First-principles data

[DFT (r2SCAN)] Lu3SiC (space group No. 221): calculated density = 9.45 g/cc, formation energy with respect to competing phases = 49 meV per atom, atomization energy per atom = 5.66 eV atom⁻¹, N(EF) = 0.39 per eV per atom
[DFT (r2SCAN)] Be(OH)F (space group Pna21): calculated density = 2.28 g/cc, formation energy with respect to competing phases = -22 meV per atom, atomization energy per atom = 4.94 eV atom⁻¹
[DFT (r2SCAN)] BaPtGe3 (space group No. 107): calculated density = 8.44 g/cc, formation energy with respect to competing phases = -60 meV per atom, atomization energy per atom = 4.55 eV atom⁻¹, N(EF) = 0.31 per eV per atom
[DFT (r2SCAN)] PtSnS (space group No. 29): calculated density = 9.82 g/cc, formation energy with respect to competing phases = -106 meV per atom, atomization energy per atom = 4.63 eV atom⁻¹; vs expt.: PtSnS (orthorhombic): density = 10.06 g/cm³ (X-ray density)
[r²SCAN+D4] Pt2TeBr2 (space group No. 119): calculated density = 8.40 g/cc, formation energy with respect to competing phases = 25 meV per atom
[DFT (r2SCAN)] LiTa3N4 (space group No. 58): calculated density = 12.48 g/cc, formation energy with respect to competing phases = 8 meV per atom, atomization energy per atom = 6.95 eV atom⁻¹, N(EF) = 0.05 per eV per atom
[DFT (r2SCAN)] Y2PtH4 (space group No. 139): calculated density = 7.63 g/cc, formation energy with respect to competing phases = 48 meV per atom, atomization energy per atom = 4.12 eV atom⁻¹, N(EF) = 0.34 per eV per atom
[r²SCAN+rVV10] CdICl (space group P3m1): calculated density = 5.05 g/cc, formation energy with respect to competing phases = 42 meV per atom, atomization energy per atom = 2.39 eV atom⁻¹
[r²SCAN+rVV10] Hf5NiSb3 (space group P63/mcm): calculated density = 12.31 g/cc, formation energy with respect to competing phases = -1 meV per atom, atomization energy per atom = 5.80 eV atom⁻¹, N(EF) = 0.59 per eV per atom
[r²SCAN+rVV10] Ho2CuSb4 (space group No. 38): calculated density = 7.84 g/cc, formation energy with respect to competing phases = 291 meV per atom, N(EF) = 0.48 per eV per atom
[DFT (r2SCAN)] germanium triphosphide (space group No. 166): calculated density = 3.78 g/cc, atomization energy per atom = 3.48 eV atom⁻¹, N(EF) = 0.20 per eV per atom
[DFT-PBEsol] La5DyAl2 (space group No. 38): calculated density = 6.63 g/cc, N(EF) = 1.25 per eV per atom
[DFT-PBEsol] ZrCrB4 (space group No. 65): calculated density = 5.84 g/cc, N(EF) = 0.30 per eV per atom
[DFT (r2SCAN)] Cs2MgSiO4 (space group No. 82): calculated density = 4.58 g/cc, formation energy with respect to competing phases = -26 meV per atom, atomization energy per atom = 5.02 eV atom⁻¹
[DFT (LDA)] Zr3Pt (space group Pm-3n): calculated density = 10.22 g/cc, N(EF) = 1.20 per eV per atom
[DFT (r2SCAN)] Cu7Al16 (space group No. 225): calculated density = 3.91 g/cc, atomization energy per atom = 3.83 eV atom⁻¹, N(EF) = 0.271 per eV per atom
[DFT (r2SCAN)] Tl2SnF6 (space group No. 164): calculated density = 7.02 g/cc, formation energy with respect to competing phases = -56 meV per atom, atomization energy per atom = 3.88 eV atom⁻¹
[rev-vdW-DF2] lithium thioantimonate (space group No. 31): calculated density = 2.58 g/cc
[DFT (r2SCAN)] AgSbO3 (space group R-3c): calculated density = 7.75 g/cc, formation energy with respect to competing phases = 87 meV per atom, atomization energy per atom = 3.85 eV atom⁻¹
[DFT (r2SCAN)] rubidium trimolybdate (space group No. 62): calculated density = 4.32 g/cc, formation energy with respect to competing phases = 13 meV per atom, atomization energy per atom = 5.32 eV atom⁻¹
[r²SCAN+D4] AgHg2AlSe4 (space group No. 121): calculated density = 6.63 g/cc, formation energy with respect to competing phases = 12 meV per atom
[DFT (r2SCAN)] CaNi4B (space group No. 191): calculated density = 6.48 g/cc, formation energy with respect to competing phases = -10 meV per atom, atomization energy per atom = 4.76 eV atom⁻¹, N(EF) = 0.52 per eV per atom
[r²SCAN+rVV10] TlPb2Se2F (space group No. 156): calculated density = 8.47 g/cc, formation energy with respect to competing phases = 41 meV per atom, atomization energy per atom = 3.52 eV atom⁻¹
[DFT-PBEsol] bismuth antimonide (space group No. 225): calculated density = 8.81 g/cc, N(EF) = 0.33 per eV per atom; vs expt.: BiSb (R-3m): density = 8.392 g/cm³ (284.15 K, specific gravity of Bi-Sb alloy)